Calculated properties

| compound | space group | system | theory | remark | formation energy [eV] |
|---|---|---|---|---|---|
| Ge7S2Se2Te3 | Cm | neutral Cu interstitial, 56-atom cell, from the pure elements | PBEsol | doubtful | 1.39 |
| monoclinic InK2NaP2 | No. 15 | neutral potassium monovacancy, 24-atom supercell, referenced to the pure elements | LDA | doubtful: it includes the strain energy of another functional's geometry | 2.04 |
| cubic AgCu4In | No. 216 | neutral indium monovacancy, 24-atom supercell, referenced to the pure elements | r2SCAN | - | 1.75 |
| hexagonal Co3Rh | No. 194 | neutral carbon at an interstitial site, Co-rich limit, 24-atom supercell | BEEF-vdW | doubtful: it includes the strain energy of another functional's geometry | 1.21 |
| monoclinic AlGa7N6P2 | No. 6 | neutral aluminum-on-gallium antisite (site 5 of 5), 32-atom supercell, referenced to the pure elements | r2SCAN | - | -1.45 |
| rhombohedral AuIN2Sr4 | No. 166 | neutral gold-on-iodine antisite, 32-atom supercell, referenced to the pure elements | BEEF-vdW | doubtful: it includes the strain energy of another functional's geometry | 1.94 |
| tetragonal Ag2Au9Mn | No. 123 | neutral manganese-on-gold antisite (site 3 of 4), 24-atom supercell, referenced to the pure elements | vdW-DF-C09 | not the ground state; doubtful: it includes the strain energy of another functional's geometry | 0.24 |
| monoclinic BiO6Pb2Sc | No. 14 | neutral bismuth monovacancy, 40-atom supercell, referenced to the pure elements | PBEsol | - | 5.42 |
| rhombohedral HfN7NbZr5 | No. 160 | neutral zirconium monovacancy (site 2 of 5), 42-atom supercell, referenced to the pure elements | LDA | doubtful: it includes the strain energy of another functional's geometry | 3.80 |
| InAl2As2Sb | P3m1 | neutral Sb vacancy (next to 4 In), 48-atom cell, from the pure elements | r2SCAN | doubtful | 0.86 |
| Mg8SiGe3 | Pm-3m | neutral Mg vacancy, 24-atom cell, from the pure elements | SevenNet-l3i5 (machine-learned potential) | - | 0.87 |
| rhombohedral BiKSSe | No. 160 | neutral selenium monovacancy, 28-atom supercell, referenced to the pure elements | HSE06 | - | 2.19 |
| triclinic HfSe6TaTi | No. 1 | neutral selenium monovacancy (next to 2 Hf and 1 Ta), 36-atom supercell, referenced to the pure elements | r2SCAN+D3(BJ) | - | 3.05 |
| monoclinic Al2N6Sc3Y | No. 10 | neutral aluminum monovacancy, 24-atom supercell, referenced to the pure elements | r2SCAN | doubtful: a reported test of magnetic order or of stability may not show what is said of it | 6.59 |
| monoclinic Al2InSb3 | No. 6 | neutral aluminum monovacancy (site 3 of 4), 24-atom supercell, referenced to the pure elements | PET-OMat-S+D3(BJ) (machine-learned potential) | - | 2.08 |
| trigonal Co2Ga4Hf3 | No. 143 | neutral gallium-on-hafnium antisite, 27-atom supercell, referenced to the pure elements | rev-vdW-DF2 | doubtful: it includes the strain energy of another functional's geometry | 1.80 |